Simulation summary

formula	symmetry	system	theory	remark	result
unsupported 8-cation-layer (110) slab cleaved from ferroelectric o-ZrO$_2$ (Pca21)	-	polar c axis, coverage of 4 H$_2$O per 37 Å² on each face	LDA on r2SCAN+rVV10 geometries	the same calculation in r2SCAN+rVV10 missed its lab check	surface energy (mean of both faces, relative to the crystal and free H2O at 0 K) -1.15 J/m2; energy change from the bare film (per H2O taken up, negative if favorable) -1.664 eV
wurtzite GaN	#186	H$_\text{N}$, q = 0, H displaced into an interstitial–vacancy-like geometry, n$_{def}$ = 1 × 10²⁰ cm⁻³	r2SCAN + T-matrix and Boltzmann transport	this method missed its lab check	mean phonon-defect scattering rate (1 THz) 0.59 ns⁻¹; mean phonon-defect scattering rate (1.5 THz) 4.2 ns⁻¹; mean phonon-defect scattering rate (2 THz) 25 ns⁻¹; mean phonon-defect scattering rate (3 THz) 97 ns⁻¹; mean phonon-defect scattering rate (4 THz) 68 ns⁻¹; mean phonon-defect scattering rate (6 THz) 52 ns⁻¹
gaseous CHFBrI	-	name: bromofluoroiodomethane	ωB97M-V without VV10//ωB97X-D3(BJ)	not checked against measurements	mean static electronic polarizability 10.6 Å³
O_N in the TiN(001)/a-Al$_2$O$_3$/TiN(001) stack	-	electrode plane in contact with the oxide, interface 1, first shell of 1 Al + 5 Ti, defect coverage 8.6×10¹³ cm⁻²	LAK	one site in one model; includes a wider rearrangement of the stack; not checked against measurements	formation energy at the electrode's Fermi level (against O2 molecules and N2 molecules) -1.82 eV
gaseous ZrMe3	-	-	PBE0-D3(BJ)	-	dipole moment 0.62 D; HOMO energy -4.73 eV; theoretical HOMO-LUMO gap 3.38 eV; zero-point energy 262.6 kJ/mol; standard entropy at 298 K 388 J/(mol K); harmonic wavenumber of the strongest infrared band 542 cm-1
bare TiN(100)	-	reaction Mo(MeCp)(CO)2(NO) → O* + C8H7MoNO2* (Mo(MeCp)(CO)2(NO) = dicarbonyl(methylcyclopentadienyl)(nitrosyl)molybdenum), 1.16 nm² cell, gas at 10 Pa	transition-state theory on r2SCAN+rVV10	this method missed its lab check on sticking probabilities	Arrhenius activation energy of the reaction from the adsorbed state (250 °C) 0.42 eV; log10 of the prefactor of the reaction from the adsorbed state in s⁻¹ (250 °C) 13.2; log10 of the rate constant of the reaction from the adsorbed state in s⁻¹ (250 °C) 9.2; log10 of the reverse rate constant in s⁻¹ (250 °C) -5.9; log10 of the reaction probability per collision (250 °C) 0.0
amorphous In-Ga oxide (In:Ga = 1:1)	-	O atom (bonded to 2 In and 2 Ga at 1.86 to 2.52 Å), defect-free, quenched sample 2	r2SCAN with semicore states	such values missed their lab check; a learned potential made the glass	quadrupole coupling C_Q of ¹⁷O 4.37 MHz
diffusion of the Ru vacancy along the Σ5 (310)[001] symmetric tilt grain boundary in CsCl-type RuAl	-	-	PBEsol	not checked against measurements	migration barrier (along [001]) 0.92 eV; migration barrier (along [1-30]) 3.35 eV; migration barrier in the easiest direction minus the bulk's -1.28 eV; migration barrier in the easiest direction minus the bulk's, plus the segregation energy -2.16 eV
indium gallium oxide (amorphous, 1 In per 5 Ga)	-	Ga atom (bonded to 4 O at 1.81 to 1.92 Å), no defects, quench #1	HSE06 on r2SCAN geometries	such values missed their lab check; a learned potential made the glass	quadrupole coupling C_Q of ⁷¹Ga 25.0 MHz
dehydrated amorphous SiO$_2$ with 1.4 free OH groups per nm² and strained, exposed Si atoms	-	PH3 adsorbed, surface cell area 1.45 nm²	r2SCAN+rVV10	not checked against measurements; one patch of a glass that a learned potential made; the slab has a lower form	molecular adsorption energy (negative if bound) -0.65 eV
amorphous InGaZnO4 of low density (5.24 g/cm³)	-	H atom (neighbours Zn at 1.74 Å (which has 3 O), In at 1.94 Å (3 O); nearest O at 3.05 and 3.08 Å) at an O vacancy holding one H (charge 0; as H on metal; the missing O was bonded to 2 In and 2 Zn; nearest metals In at 1.8 Å, In at 2.2 Å, Zn at 2.3 Å, Zn at 2.5 Å and Ga at 4.0 Å)	r²SCAN	a learned potential made the glass; this form is never the stable one in HSE06	net s spin on the atom (in its PAW sphere) 0.038 electrons
reactant-side complex (gas-phase protolysis, ZrF$_4$ + HCOOH → Zr(HCOO)F$_3$ + HF)	-	singlet state	PBE0-D3(BJ)//ωB97X-D3(BJ)	not checked against measurements	enthalpy at 298 K relative to the separated reactants -86.2 kJ/mol
gaseous GaMeCl	-	name: chloro(methyl)gallium	PBE0-D3(BJ)//ωB97X-D3(BJ)	not checked against measurements	vertical ionization energy 8.11 eV; adiabatic ionization energy 6.99 eV; vertical electron affinity 1.29 eV; adiabatic electron affinity 1.78 eV; anion vertical detachment energy 2.15 eV
hydroxylated m-HfO$_2$($\bar{1}$11) with terminal and bridging OH coverages of 2.3 and 2.3 nm⁻²	-	C atom (bonded to O and Co) of intact adsorbed CoCp(CO)2, adsorbate coverage of 0.76 per nm²	HSE06 ΔSCF on r2SCAN+rVV10 geometries	not checked against measurements; a bond of the surface opens; less sure, as electrons probably drifted into a level that the hole pulls down	core-level C 1s binding-energy shift (relative to C bonded to O and Co in gaseous CoCp(CO)2) -1.26 eV
Cp-covered Al/Sc-terminated Al$_3$Sc(111)	-	supercell area of 1.16 nm²	rev-vdW-DF2	not checked against measurements	mean formation energy per adsorbate (0.9 per nm², against CH4(g) and H2(g)) 4.34 eV; mean formation energy per adsorbate (1.7 per nm², against CH4(g) and H2(g)) 4.43 eV; mean formation energy per adsorbate (2.6 per nm², against CH4(g) and H2(g)) 4.52 eV
orthorhombic hafnium copper germanide (Hf$_2$CuGe$_4$)	#63	DFT-r2SCAN optimised structure, c$_0$ < a$_0$ < b$_0$	PBEsol	-	product ρλ of resistivity and mean free path (constant mean free path, along a) 17.1 ×10⁻¹⁶ Ω m²; product ρλ of resistivity and mean free path (constant mean free path, along b) 46.4 ×10⁻¹⁶ Ω m²; product ρλ of resistivity and mean free path (constant mean free path, along c) 19.2 ×10⁻¹⁶ Ω m²; product ρλ of resistivity and mean free path (constant mean free path, from the conductivity's mean over directions) 22.7 ×10⁻¹⁶ Ω m²